{"compound": "kaolinite (Al₂Si₂O₉H₄)", "method": "r²SCAN+rVV10", "per-atom electron population of the occupied O(2p) states": 5.1, "DOS-weighted average of E − E_VBM over occupied O 2p states [eV]": -2.94}